Computed values

PbGeP2O8 (space group C2/c, No. 15) / HSE06 / calculated largest energy gap near the Fermi level 5.892 eV / calculated HOMO-LUMO gap 5.892 eV